We ran DD-PBE0 on HSE06 geometries on the Se–vacancy complex (Se_{As}–V_{Ga}) in zinc-blende gallium arsenide (charge -1, spin 1/2, about Cs symmetry, nucleus: As with 3 Ga at 2.43 to 2.47 Å, with the most spin, mean of 2 alike) (remark: probably depends on the cell's size) and found that its CQ(⁷⁵As) is 38.2 MHz and its Voronoi spin population of the atom is 0.226 electrons.